First-principles data

Task: estimate the r²SCAN+rVV10 result for Ca4AsI5 in C2/m.
Answer: electron effective mass along [010] 0.52 m0, electron effective mass at 10° from the a axis 0.56 m0 and electron effective mass at 10° from c* 0.69 m0

Q: What does r²SCAN+rVV10 give for Fr2Pt3S4 in Fmmm?
A: The electron effective mass along the a axis is 0.68 m0, the electron effective mass along [010] is 1.3 m0 and the electron effective mass along [001] is 2.5 m0.

Task: estimate the r²SCAN+rVV10 result for AgMg2GaSe4 in I-42m.
Answer: effective mass of electrons in the (001) plane 0.18 m0 and electron effective mass along [001] 0.19 m0

Q: What does r²SCAN+rVV10 give for C20H14Cl2N2 in P-1?
A: The electron effective mass at 4° from the a axis is 3.6 m0 and the m_e* at 16° from the (010) plane normal is 30 m0.

Q: What does r²SCAN+U+rVV10 give for MnC6O6N2H6S2F6 in P-1?
A: The electron mass 22° off the [110] direction is 4.0 m0 and the electron mass 4° off the [1−10] direction is 7.5 m0.

Task: estimate the r2SCAN meta-GGA result for perovskite LaErO3.
Answer: electron effective mass along the a axis 2.2 m0, electron effective mass along [010] 2.3 m0 and electron effective mass along [001] 9.1 m0

Q: What does r2SCAN meta-GGA give for K2TlVO4 in Pmmn?
A: The electron effective mass along the a axis is 0.81 m0, the electron effective mass along [001] is 1.3 m0 and the electron effective mass along [010] is 6.4 m0.

Q: What does r2SCAN meta-GGA give for YRhTeO6 in P-31c?
A: The effective mass of electrons in the (001) plane is 3.9 m0 and the electron effective mass along [001] is 9.8 m0.

Q: What does r²SCAN+U+rVV10 give for MgMn5FeO12 in P1?
A: The m_e* at 4° from the (010) plane normal is 1.3 m0, the electron effective mass at 5° from the a axis is 1.7 m0 and the electron effective mass at 5° from c* is 2.9 m0.

Q: What does r²SCAN+U give for ScGaCr2O6 in R3?
A: The effective mass of electrons in the (001) plane is 1.9 m0 and the electron effective mass along [001] is 2.5 m0.

Q: What does r2SCAN meta-GGA give for SrHfSi3O9 in P-6c2?
A: The effective mass of electrons in the (001) plane is 0.54 m0 and the electron effective mass along [001] is 0.53 m0.

Task: estimate the r²SCAN+rVV10 result for AgAuI2Cl2 in C2/c.
Answer: effective electron mass at 9° to the a* axis 0.73 m0, electron mass 9° off the c-axis 1.1 m0 and electron effective mass along [010] 3.7 m0